First-principles data

Q: What does DFT (PBEsol) give for rutile NiF2 in P42/mnm (-1.6% biaxial strain in the (001) plane) (remark: without LO-TO splitting)?
A: The top zone-centre optical mode is 511 cm-1.

Task: estimate the SevenNet-0 (machine-learned potential) result for Zr$_3$Cu$_4$Pb$_2$ in P-62m (remark: without LO-TO splitting).
Answer: top zone-centre optical mode 196 cm-1